Simulation summary

formula; functional; remark; γGB [J/m²]
the (114)[1-10] symmetric tilt grain boundary in C11b MoSi2; PBEsol; not checked against measurements; 1.957